Simulation summary

## aqueous-phase oxidation of Ge(SiH₃)(OH)₂-SiH₃ (a cluster representing SiGe) at the Ge-Si bond by the HO₂⁻ ion, stepwise oxidation mechanism, 4 additional explicit waters, etchant concentration 1 mol/L
ωB97M-V/SMD//B3LYP-D4 results
remark: this method missed its lab check; ωB97M-V's barriers for Ge and SiGe are far above those from measured etch rates
in vacuo electronic energy contribution to the free energy of activation at 25 °C: -117.1 kJ/mol
continuum solvation contribution to the Gibbs energy of activation at 25 °C: 80.7 kJ/mol
ZPE contribution to ΔG‡ at 25 °C: 3.8 kJ/mol
thermal enthalpy term in the activation free energy at 25 °C: 2.6 kJ/mol
−TΔ‡S (25 °C): 47.4 kJ/mol

## aqueous cleavage of the B-O bond of [B(OH)F2-OSiH3]⁻ (a cluster model of borosilicate glass) by H3PO4, dissociative reaction path, 1 M etchant, 3 added explicit waters
ωB97M-V/SMD//B3LYP-D4 results
remark: this method missed its lab check; rough, as its top isn't a saddle
in vacuo electronic energy contribution to the free energy of activation at 25 °C: -141.5 kJ/mol
continuum solvation contribution to the Gibbs energy of activation at 25 °C: 145.7 kJ/mol
ZPE contribution to ΔG‡ at 25 °C: 4.2 kJ/mol
thermal enthalpy term in the activation free energy at 25 °C: 0.5 kJ/mol
−TΔ‡S (25 °C): 51.7 kJ/mol

## aqueous germanium–germanium bond oxidation in the GeH₂(GeH₃)–GeH₃ cluster model of Ge with ClO⁻ as the oxidant, concerted oxidation with 3 additional explicit waters, etchant concentration 1 mol L⁻¹
ωB97M-V/SMD//B3LYP-D4 results
remark: this method missed its lab check; ωB97M-V's barriers for Ge and SiGe are far above those from measured etch rates
in vacuo electronic energy contribution to the free energy of activation at 25 °C: 4.5 kJ/mol
continuum solvation contribution to the Gibbs energy of activation at 25 °C: 60.3 kJ/mol
ZPE contribution to ΔG‡ at 25 °C: 7.6 kJ/mol
thermal enthalpy term in the activation free energy at 25 °C: -0.8 kJ/mol
−TΔ‡S (25 °C): 57.5 kJ/mol

## the aqueous cleavage of the Si-N bond of SiF3-N(SiH3)2 (a cluster model of silicon nitride) by H2F3⁻, 3 further explicit waters, etchant at 1 mol/L, associative path
ωB97M-V/SMD//B3LYP-D4 results
remark: this method missed its lab check; ωB97M-V's Si-N barriers are far below those from measured etch rates
in vacuo electronic energy contribution to the free energy of activation at 25 °C: -62.2 kJ/mol
continuum solvation contribution to the Gibbs energy of activation at 25 °C: 19.6 kJ/mol
ZPE contribution to ΔG‡ at 25 °C: 11.6 kJ/mol
thermal enthalpy term in the activation free energy at 25 °C: 1.4 kJ/mol
−TΔ‡S (25 °C): 55.8 kJ/mol

## aqueous-phase HCl attack on a GeH(GeH₃)₂–H cluster representing germanium with cleavage of the Ge–H bond, 3 extra explicit H2O, [preassociated etchant] = 1 M, direct route, no adduct
ωB97M-V/SMD//B3LYP-D4 results
remark: this method missed its lab check; ωB97M-V's barriers for Ge and SiGe are far above those from measured etch rates
in vacuo electronic energy contribution to the free energy of activation at 25 °C: 40.1 kJ/mol
continuum solvation contribution to the Gibbs energy of activation at 25 °C: 32.3 kJ/mol
ZPE contribution to ΔG‡ at 25 °C: -4.4 kJ/mol
thermal enthalpy term in the activation free energy at 25 °C: 4.8 kJ/mol
−TΔ‡S (25 °C): 43.2 kJ/mol

## the aqueous cleavage of the Si-O bond of Si(CH3)2(OH)-OSi(OH)3 (a cluster model of a low-k organosilicate) by water, 3 further explicit waters, in pure water, associative path
ωB97M-V/SMD//B3LYP-D4 results
remark: this method missed its lab check
in vacuo electronic energy contribution to the free energy of activation at 25 °C: 74.0 kJ/mol
continuum solvation contribution to the Gibbs energy of activation at 25 °C: -1.4 kJ/mol
ZPE contribution to ΔG‡ at 25 °C: 5.4 kJ/mol
thermal enthalpy term in the activation free energy at 25 °C: -5.2 kJ/mol
−TΔ‡S (25 °C): 56.7 kJ/mol

## aqueous oxidation of the Si-Si bond of Si(SiH3)(NH2)(OH)-SiH3 (a cluster model of silicon with nitrogen) by peracetic acid, stepwise oxidation mechanism, 3 additional explicit waters, etchant concentration 1 mol/L
ωB97M-V/SMD//B3LYP-D4 results
remark: this method missed its lab check
in vacuo electronic energy contribution to the free energy of activation at 25 °C: 6.7 kJ/mol
continuum solvation contribution to the Gibbs energy of activation at 25 °C: -29.6 kJ/mol
ZPE contribution to ΔG‡ at 25 °C: 11.4 kJ/mol
thermal enthalpy term in the activation free energy at 25 °C: -0.5 kJ/mol
−TΔ‡S (25 °C): 54.2 kJ/mol

## aqueous oxidation of the Si-Si bond of SiH2(OH)-SiH2PH2 (a cluster model of phosphorus-doped silicon) by H2O2, stepwise oxidation mechanism, 3 additional explicit waters, etchant concentration 1 mol/L
ωB97M-V/SMD//B3LYP-D4 results
remark: this method missed its lab check
in vacuo electronic energy contribution to the free energy of activation at 25 °C: 6.3 kJ/mol
continuum solvation contribution to the Gibbs energy of activation at 25 °C: 31.8 kJ/mol
ZPE contribution to ΔG‡ at 25 °C: 1.9 kJ/mol
thermal enthalpy term in the activation free energy at 25 °C: -0.7 kJ/mol
−TΔ‡S (25 °C): 52.9 kJ/mol

## aqueous cleavage of the Si-O bond of Si(OH)3-OH by HF with acetic acid, 3 extra explicit H2O, [preassociated etchant] = 1 M, associative mechanism
ωB97M-V/SMD//B3LYP-D4 results
remark: this method missed its lab check
in vacuo electronic energy contribution to the free energy of activation at 25 °C: -28.7 kJ/mol
continuum solvation contribution to the Gibbs energy of activation at 25 °C: 11.8 kJ/mol
ZPE contribution to ΔG‡ at 25 °C: 11.7 kJ/mol
thermal enthalpy term in the activation free energy at 25 °C: -3.1 kJ/mol
−TΔ‡S (25 °C): 57.2 kJ/mol

## the aqueous cleavage of the Ti-O bond of Ti(OH)3-OTi(OH)3 (a cluster model of TiO2) by H2SO4, 3 further explicit waters, etchant at 1 mol/L, its parts already together, a path on which the metal first binds the new group
ωB97M-V/SMD//B3LYP-D4 results
remark: this method missed its lab check; a lower path may exist; the metal has fewer neighbors than in many solids, so may react far more easily than its film; the metal may hold too few waters; ωB97M-V's barriers on metals are below measured ones; forms with a further bridge, which can be much lower, were left out
in vacuo electronic energy contribution to the free energy of activation at 25 °C: 32.6 kJ/mol
continuum solvation contribution to the Gibbs energy of activation at 25 °C: 29.4 kJ/mol
ZPE contribution to ΔG‡ at 25 °C: -14.6 kJ/mol
thermal enthalpy term in the activation free energy at 25 °C: 1.7 kJ/mol
−TΔ‡S (25 °C): -4.8 kJ/mol

## the aqueous cleavage of the Si-H bond of Si(OH)3-H by HF2⁻, 3 further explicit waters, etchant at 1 mol/L, associative path
ωB97M-V/SMD//B3LYP-D4 results
remark: this method missed its lab check
in vacuo electronic energy contribution to the free energy of activation at 25 °C: -70.3 kJ/mol
continuum solvation contribution to the Gibbs energy of activation at 25 °C: 65.4 kJ/mol
ZPE contribution to ΔG‡ at 25 °C: 7.8 kJ/mol
thermal enthalpy term in the activation free energy at 25 °C: -2.1 kJ/mol
−TΔ‡S (25 °C): 55.3 kJ/mol

## the aqueous cleavage of the Si-N bond of SiF3-NHSiH3 (a cluster model of silicon nitride) by water (helped by HF), 3 further explicit waters, etchant at 1 mol/L, associative path
ωB97M-V/SMD//B3LYP-D4 results
remark: this method missed its lab check; another path, with a much lower barrier, may be taken instead; rough, as its top isn't a saddle; ωB97M-V's Si-N barriers are far below those from measured etch rates
in vacuo electronic energy contribution to the free energy of activation at 25 °C: -32.9 kJ/mol
continuum solvation contribution to the Gibbs energy of activation at 25 °C: 6.6 kJ/mol
ZPE contribution to ΔG‡ at 25 °C: 5.9 kJ/mol
thermal enthalpy term in the activation free energy at 25 °C: 3.1 kJ/mol
−TΔ‡S (25 °C): 47.7 kJ/mol

## bond-cleaving attack of HF, accompanied by H₃PO₄, on the Si–N bond of the Si3N4 cluster model Si(OH)₃-NHSiH₃ in water, 3 extra explicit H2O, [preassociated etchant] = 1 M, associative mechanism
ωB97M-V/SMD//B3LYP-D4 results
remark: this method missed its lab check; ωB97M-V's Si-N barriers are far below those from measured etch rates
in vacuo electronic energy contribution to the free energy of activation at 25 °C: -0.5 kJ/mol
continuum solvation contribution to the Gibbs energy of activation at 25 °C: -30.8 kJ/mol
ZPE contribution to ΔG‡ at 25 °C: 13.2 kJ/mol
thermal enthalpy term in the activation free energy at 25 °C: -4.5 kJ/mol
−TΔ‡S (25 °C): 64.6 kJ/mol

## hydrolysis of the Si–N bond in the silicon nitride cluster model SiF₃-NH₂ by water in aqueous solution, neat H₂O, associative path, 3 added explicit H₂O
ωB97M-V/SMD//B3LYP-D4 results
remark: this method missed its lab check; ωB97M-V's Si-N barriers are far below those from measured etch rates
in vacuo electronic energy contribution to the free energy of activation at 25 °C: 13.7 kJ/mol
continuum solvation contribution to the Gibbs energy of activation at 25 °C: 45.6 kJ/mol
ZPE contribution to ΔG‡ at 25 °C: -13.9 kJ/mol
thermal enthalpy term in the activation free energy at 25 °C: 5.3 kJ/mol
−TΔ‡S (25 °C): -14.6 kJ/mol

## aqueous-phase attack of the HF₂⁻ ion that cleaves the Si–N bond of Si(NH₂)₂(OH)-NHSiH₃ (a cluster representing silicon nitride), 3 additional explicit water molecules, 1 M etchant, associative mechanism
ωB97M-V/SMD//B3LYP-D4 results
remark: this method missed its lab check; probably overstates the barrier, as another protonated group would leave first; ωB97M-V's Si-N barriers are far below those from measured etch rates
in vacuo electronic energy contribution to the free energy of activation at 25 °C: 52.1 kJ/mol
continuum solvation contribution to the Gibbs energy of activation at 25 °C: 26.4 kJ/mol
ZPE contribution to ΔG‡ at 25 °C: -2.7 kJ/mol
thermal enthalpy term in the activation free energy at 25 °C: -2.9 kJ/mol
−TΔ‡S (25 °C): 9.0 kJ/mol

## oxidative attack of aqueous peroxyacetic acid on the Ge–Si bond of the Ge(OSiH₃)(SiH₃)₂-SiH₃ cluster used to model SiGe below its native oxide, stepwise oxidation mechanism, 3 additional explicit waters, etchant concentration 1 mol/L
ωB97M-V/SMD//B3LYP-D4 results
remark: this method missed its lab check; ωB97M-V's barriers for Ge and SiGe are far above those from measured etch rates
in vacuo electronic energy contribution to the free energy of activation at 25 °C: 19.4 kJ/mol
continuum solvation contribution to the Gibbs energy of activation at 25 °C: 3.1 kJ/mol
ZPE contribution to ΔG‡ at 25 °C: 3.5 kJ/mol
thermal enthalpy term in the activation free energy at 25 °C: -2.4 kJ/mol
−TΔ‡S (25 °C): 60.7 kJ/mol

## aqueous-phase reaction of OH⁻ with SiHF₂-SiH₃ (Si cluster model) that breaks the Si-Si bond, 3 additional explicit water molecules, 1 M etchant, associative mechanism
ωB97M-V/SMD//B3LYP-D4 results
remark: this method missed its lab check
in vacuo electronic energy contribution to the free energy of activation at 25 °C: 44.9 kJ/mol
continuum solvation contribution to the Gibbs energy of activation at 25 °C: 10.5 kJ/mol
ZPE contribution to ΔG‡ at 25 °C: -7.7 kJ/mol
thermal enthalpy term in the activation free energy at 25 °C: -0.4 kJ/mol
−TΔ‡S (25 °C): -0.9 kJ/mol

## aqueous reaction Si(OH)₂NH(SiH₂NH) (ring cluster model of silicon nitride) + H₃PO₄ with Si–N cleavage at Si(OH)₂-NH, 3 additional explicit water molecules, 1 M etchant, associative mechanism
ωB97M-V/SMD//B3LYP-D4 results
remark: this method missed its lab check; rough, as its top isn't a saddle; ωB97M-V's Si-N barriers are far below those from measured etch rates
in vacuo electronic energy contribution to the free energy of activation at 25 °C: -88.0 kJ/mol
continuum solvation contribution to the Gibbs energy of activation at 25 °C: 30.1 kJ/mol
ZPE contribution to ΔG‡ at 25 °C: 12.4 kJ/mol
thermal enthalpy term in the activation free energy at 25 °C: -3.9 kJ/mol
−TΔ‡S (25 °C): 60.6 kJ/mol

## Si-Si scission by HF(aq) (Si model cluster: Si(OH)₃-SiH₃), 1 further explicit water, etchant at 1 mol/L, associative path
ωB97M-V/SMD//B3LYP-D4 results
remark: this method missed its lab check
in vacuo electronic energy contribution to the free energy of activation at 25 °C: 131.3 kJ/mol
continuum solvation contribution to the Gibbs energy of activation at 25 °C: -76.2 kJ/mol
ZPE contribution to ΔG‡ at 25 °C: 1.3 kJ/mol
thermal enthalpy term in the activation free energy at 25 °C: 1.3 kJ/mol
−TΔ‡S (25 °C): 37.7 kJ/mol

## aqueous oxidation of the Si-Sb bond of SiH2(OH)-SbH2 (a cluster model of antimony-doped silicon) by peracetic acid, stepwise oxidation mechanism, 3 additional explicit waters, etchant concentration 1 mol/L
ωB97M-V/SMD//B3LYP-D4 results
remark: this method missed its lab check; B3LYP-D4 and ωB97M-V disagree, so the saddle may be misplaced
in vacuo electronic energy contribution to the free energy of activation at 25 °C: 29.6 kJ/mol
continuum solvation contribution to the Gibbs energy of activation at 25 °C: 12.2 kJ/mol
ZPE contribution to ΔG‡ at 25 °C: -0.2 kJ/mol
thermal enthalpy term in the activation free energy at 25 °C: 2.3 kJ/mol
−TΔ‡S (25 °C): 47.2 kJ/mol

## H₂O₂-mediated Nb–O bond scission in the Nb₂O₅ model cluster NbO(OH)₂-ONbO(OH)₂ in water without cleavage of the etchant's O–O bond, microsolvated by 3 extra waters, 1 mol/L etchant, metal binds the entering ligand first
ωB97M-V/SMD//B3LYP-D4 results
remark: this method missed its lab check; the metal has fewer neighbors than in many solids, so may react far more easily than its film; the metal may hold too few waters; ωB97M-V's barriers on metals are below measured ones; forms with a further bridge, which can be much lower, were left out
in vacuo electronic energy contribution to the free energy of activation at 25 °C: 12.1 kJ/mol
continuum solvation contribution to the Gibbs energy of activation at 25 °C: 7.0 kJ/mol
ZPE contribution to ΔG‡ at 25 °C: -10.7 kJ/mol
thermal enthalpy term in the activation free energy at 25 °C: -0.5 kJ/mol
−TΔ‡S (25 °C): 0.4 kJ/mol

## aqueous cleavage of the Si-Ge bond of Si(OSiH3)3-GeH3 (a cluster model of SiGe under its native oxide) by HF, 3 additional explicit water molecules, 1 M etchant, associative mechanism
ωB97M-V/SMD//B3LYP-D4 results
remark: this method missed its lab check; ωB97M-V's barriers for Ge and SiGe are far above those from measured etch rates
in vacuo electronic energy contribution to the free energy of activation at 25 °C: 77.3 kJ/mol
continuum solvation contribution to the Gibbs energy of activation at 25 °C: -64.2 kJ/mol
ZPE contribution to ΔG‡ at 25 °C: 6.8 kJ/mol
thermal enthalpy term in the activation free energy at 25 °C: -2.4 kJ/mol
−TΔ‡S (25 °C): 60.1 kJ/mol

## HF₂⁻-mediated Si–N bond scission in the SiCN model cluster Si(NH₂)₃-NHSi(CH₃)₃ in water, 3 additional explicit water molecules, 1 M etchant, associative mechanism
ωB97M-V/SMD//B3LYP-D4 results
remark: this method missed its lab check; probably overstates the barrier, as another protonated group would leave first; ωB97M-V's Si-N barriers are far below those from measured etch rates
in vacuo electronic energy contribution to the free energy of activation at 25 °C: 123.1 kJ/mol
continuum solvation contribution to the Gibbs energy of activation at 25 °C: -61.3 kJ/mol
ZPE contribution to ΔG‡ at 25 °C: -12.9 kJ/mol
thermal enthalpy term in the activation free energy at 25 °C: -1.3 kJ/mol
−TΔ‡S (25 °C): 2.4 kJ/mol

## aqueous cleavage of the Si-O bond of Si(C2H5)(OH)2-OSiH3 (a cluster model of a low-k film or a silane's monolayer) by water, neat H₂O, associative path, 3 added explicit H₂O
ωB97M-V/SMD//B3LYP-D4 results
remark: this method missed its lab check
in vacuo electronic energy contribution to the free energy of activation at 25 °C: 30.9 kJ/mol
continuum solvation contribution to the Gibbs energy of activation at 25 °C: 11.0 kJ/mol
ZPE contribution to ΔG‡ at 25 °C: 15.7 kJ/mol
thermal enthalpy term in the activation free energy at 25 °C: -6.6 kJ/mol
−TΔ‡S (25 °C): 59.9 kJ/mol